Computed values

With DFT-r2SCAN, we obtain for FeGa (Pm-3m) (remark: doubtful) a formation energy from the elements of 0.09 eV/atom. With DFT-PBE, we obtain for ScInGa2O6 (Cm) a formation energy from the elements of -2.11 eV/atom. Calculations on V3NiAl2C (Fd-3m) with DFT-PBE yield a formation energy from the elements of -0.50 eV/atom. Calculations on the ruthenium nickel germanide RuNiGe2 (Pmc21, #26) with LAK (remark: doubtful: it includes the strain energy of another functional's geometry) yield a formation energy from the elements of -0.21 eV/atom.